Calculated properties

* Mg<sub>2</sub>NbN<sub>3</sub> (I4/m, #87): DD-r2SCANH with spin-orbit coupling E<sub>g</sub>^dir − E<sub>g</sub> (DD-r2SCANH) 0.24 eV
* Zr5Al3C2 (Pmmn): r2SCAN mass per unit volume 5.39 g/cm^3, E<sub>compound</sub> − E<sub>competing</sub> phases 40 meV atom⁻¹, E<sub>coh</sub> per atom 6.15 eV atom⁻¹, electronic DOS g(E<sub>F</sub>) 0.33 per eV per atom
* Nb2MnH2 (P-3): r2SCAN+rVV10 bulk modulus B 137 GPa
* Ti<sub>3</sub>VFe<sub>4</sub>Sb<sub>4</sub> (Pm, #6): PBEsol+DMFT at 600 K with a fixed double counting, paramagnetic gap in the paramagnetic DMFT spectral function 0.0 eV, m*/m<sub>DFT</sub> from DMFT 2.48, γ<sub>DMFT</sub> per f.u. 96.6 mJ/(mol K²), maximum instantaneous local moment along a single axis (DMFT) 2.49 Bohr magnetons, max. long-lived local moment m<sub>z</sub> (DMFT, PM phase) 1.57 Bohr magnetons
* Zn<sub>3</sub>ZrS<sub>5</sub> (Pmc2<sub>1</sub>, #26): r2SCAN+rVV10 formation energy per atom -1.2 eV atom⁻¹
* BiNbReO<sub>6</sub> (P2<sub>1</sub>, #4), (101) slab: r2SCAN surface energy σ 0.9 J/m²
* Mn<sub>4</sub>Ni<sub>3</sub>Cu<sub>8</sub>Al (P4/mmm, #123): r2SCAN (remark: not an altermagnet) transport spin polarization for the optimal current direction 0.00 %, maximal altermagnetic spin-splitting energy 0.00 eV, average AM spin splitting 0.000 eV
* Ti<sub>2</sub>Se (Pnma, #62): r2SCAN formation energy per atom -0.9 eV atom⁻¹
* Cs<sub>2</sub>ErInBr<sub>6</sub> (I4/m, #87): r2SCAN+rVV10 (remark: 4f moments left out) magnetic moment per atom 0.0 μ_B/atom
* NaGaS2 (I-42d): r2SCANh calculated direct band gap 3.92 eV, calculated electronic band gap E<sub>g</sub> with SOC included 3.92 eV, mass per unit volume 2.86 g/cm^3, E<sub>compound</sub> − E<sub>competing</sub> phases -34 meV atom⁻¹
* cubic sodium metaantimonate (Fd-3m, #227): r2SCAN elastic shear modulus 83 GPa, E-modulus 204 GPa
* Mg<sub>2</sub>GaPN<sub>4</sub> (Pc, #7): r2SCAN+rVV10 average volume per atom 11 Å3/atom
* LaBiSnS<sub>5</sub> (Pnnm, #58): r2SCAN+rVV10 mass per unit volume 5.78 g/cm^3, E<sub>compound</sub> − E<sub>competing</sub> phases 38 meV atom⁻¹, E<sub>coh</sub> per atom 4.32 eV atom⁻¹
* BaHf<sub>5</sub>Sn<sub>3</sub> (Immm, #71), without spin polarization: r2SCAN mass per unit volume 10.20 g/cm^3, E<sub>coh</sub> per atom 5.17 eV atom⁻¹, electronic DOS g(E<sub>F</sub>) 0.595 per eV per atom
* LaNb<sub>3</sub>Ga<sub>2</sub>B<sub>4</sub> (P-6m2, #187): r2SCAN average volume per atom 14 Å3/atom
* Mn2CoZn (P42/mnm), (100) surface: r2SCAN work function φ 4.5 eV
* FeAuF5 (C2/c): r2SCAN+rVV10 mass per unit volume 5.82 g/cm^3, E<sub>compound</sub> − E<sub>competing</sub> phases 79 meV atom⁻¹, E<sub>coh</sub> per atom 3.76 eV atom⁻¹
* Sc<sub>6</sub>Ge (Pbcm, #57): r2SCAN average volume per atom 24 Å3/atom
* Bi<sub>2</sub>ZrO<sub>5</sub> (P2<sub>1</sub>/c, #14): r2SCAN+rVV10 mass per unit volume 8.93 g/cm^3, E<sub>compound</sub> − E<sub>competing</sub> phases 41 meV atom⁻¹, E<sub>coh</sub> per atom 5.39 eV atom⁻¹
* LiHg<sub>2</sub>InS<sub>4</sub> (I-4, #82), light: 638, lifetime: 1, gap: HSE06, bands: semilocal: a photovoltaic cell's simulation (drift-diffusion, with HSE06's gap and AMSET on r2SCAN's bands) η<sub>PV</sub> (638 nm laser illumination) 49.7 %, open-circuit voltage under 638 nm laser illumination 1.40 V, zero-bias spectral responsivity (SR) at a laser wavelength of 638 nm 489 mA/W, FF under 638 nm laser irradiation 73 %
* ordered Hg<sub>0.5</sub>Zn<sub>0.5</sub>Te (P-4m2, #115): r2SCAN elastic shear modulus 18 GPa, E-modulus 48 GPa
* In<sub>3</sub>Ge<sub>2</sub> (P-3m1, #164): r2SCAN formation energy per atom 0.1 eV atom⁻¹
* Re<sub>2</sub>FeB<sub>6</sub> (P6<sub>3</sub>/mmc, #194): r2SCAN average volume per atom 9 Å3/atom
* KSbTe<sub>2</sub> (C2/c, #15), (010) slab: r2SCAN+rVV10 surface energy σ 0.2 J/m²
* FeCuAsI (P2<sub>1</sub>/m, #11): r2SCAN+rVV10 average volume per atom 20 Å3/atom
* ZrWB<sub>3</sub> (Cmcm, #63): r2SCAN mass per unit volume 9.97 g/cm^3, E<sub>coh</sub> per atom 7.19 eV atom⁻¹, electronic DOS g(E<sub>F</sub>) 0.211 per eV per atom
* Cr<sub>3</sub>Si<sub>4</sub>O<sub>12</sub> (C2, #5): r2SCAN+U+rVV10 formation energy per atom -2.7 eV atom⁻¹
* LiAgAl<sub>2</sub>Te<sub>4</sub> (Pm, #6): HSE06 calculated energy band gap 1.5 eV
* Mn<sub>2</sub>Cu<sub>2</sub>ZnAl (C2/m, #12): r2SCAN magnetic moment per atom 0.0 μ_B/atom
* Ag<sub>3</sub>Sn<sub>5</sub>Bi<sub>2</sub> (P-3m1, #164): r2SCAN+rVV10 formation energy per atom 0.1 eV atom⁻¹
* Ca<sub>3</sub>Cu<sub>10</sub>N<sub>6</sub> (P4/mmm, #123): the learned potential PET-MAD, at its own relaxed structure and not DFT's V<sub>0</sub> (MLIP-relaxed structure) 12.35 Å3/atom, ML-potential energy of formation for structures optimised with the same potential -0.182 eV atom⁻¹, MLIP energy above competing phases (MLIP-relaxed structures) 129 meV atom⁻¹
* La<sub>2</sub>Mg<sub>3</sub>N<sub>4</sub> (P6<sub>3</sub>/mmc, #194): r2SCAN calculated energy band gap 1.2 eV